According to r²SCAN+rVV10, α-cristobalite SiO2(101) with 4.9 Q3 silanols per nm² before adsorption, after taking up 3.7 HF per nm² (1.63 nm^2 surface supercell) (remark: from a provisional projection) has a mean F-Si ICOHP (added F bonded to 1 Si) of -8.96 eV and a mean F-Si bond order ICOBI (added F bonded to 1 Si) of 0.66.